r2SCAN meta-GGA run on KBaScMoO6 in P4/nmm finished: formation energy per atom = -2.88 eV per atom
r2SCAN meta-GGA run on SnPd6Hf in P4/mmm finished: D_calc = 12.22 g/cm3, ΔE vs. competing phases = -1 meV per atom, E_coh per atom = 4.98 eV per atom, total DOS at the Fermi energy = 0.19 per eV per atom